Computed values

crystal, space group, system, functional, remark, isotropic ⁷³Ge hyperfine coupling a [MHz], axial ⁷³Ge hyperfine coupling b (A∥ = a + 2b) [MHz]
diamond-cubic Ge, Fd-3m, "N on Ge's site next to interstitial O, at the measured lattice, charge 0, spin 1/2, about C1 symmetry, nucleus: Ge with 4 Ge at 2.45 Å, 4.03 Å from the atom with the most spin, the higher in isotropic coupling's size of 2 such", PBEsol on HSE06 geometries, the isotropic part lacks core polarization, -14.6, -1.56
quartz-type germania, -, "vacancy-F pair (VGe–FO), charge 0, spin 1/2, about C1 symmetry, nucleus: Ge with 4 O at 1.73 to 1.74 Å, 4.39 Å from the atom with the most spin", hybrid DFT (HSE06), the isotropic part lacks core polarization, 0.84, -0.01
m-zirconium dioxide, -, "Ge-Ga pair (GeZr–GaZr), charge 0, spin 1/2, about C1 symmetry, nucleus: Ge with 6 O at 1.87 to 2.00 Å, part of the defect, 1.88 Å from the atom with the most spin", DD-PBE0 on HSE06 geometries, "a lower, rearranged state exists; the isotropic part lacks core polarization", 10.7, 0.24
zinc-blende SiGe, F-43m, "Ag on Si's site, an ordered alloy, charge -1, spin 1, about C3v symmetry, nucleus: Ge with 4 Si at 2.40 to 2.41 Å, 6.05 Å from the atom with the most spin, mean of 6 alike", DD-PBE0 on HSE06 geometries, the ground state is unsure; the isotropic part lacks core polarization, -5.12, -0.95
aluminum nitride (AlN), -, "H-Ge pair (H_i–Ge_Al), charge +1, spin 1/2, about Cs symmetry, nucleus: Ge with 4 N at 1.87 Å, part of the defect, 2.52 Å from the atom with the most spin", PBEsol on HSE06 geometries, this charge is never the stable one; the isotropic part lacks core polarization, -3.52, -0.27
α-aluminum oxide, No. 167, "Mg-Ge pair (MgAl–GeAl), charge -1, spin 1/2, about C3 symmetry, nucleus: Ge with 6 O at 2.02 to 2.04 Å, part of the defect and with the most spin", r²SCAN on HSE06 geometries, this charge is never the stable one; the isotropic part lacks core polarization, -1545, -2.56
beta-gallium(III) oxide, -, "Ge-Be pair (GeGa–BeGa), charge +1, spin 1/2, on the Ga site with 4 O at a mean 1.84 Å and the Ga site with 4 O at a mean 1.84 Å, about C1 symmetry, nucleus: Ge with 4 O at 1.76 to 1.78 Å, part of the defect, 3.35 Å from the atom with the most spin", r²SCAN on HSE06 geometries, the isotropic part lacks core polarization, 0.45, -0.06
carbon (C), No. 227, "vacancy-Ge pair (VC–GeC), charge +1, spin 1/2, about C2h symmetry, nucleus: Ge with 6 C at 2.02 to 2.04 Å, part of the defect, 2.02 Å from the atom with the most spin", hybrid DFT (HSE06), the isotropic part lacks core polarization, 61.8, -1.06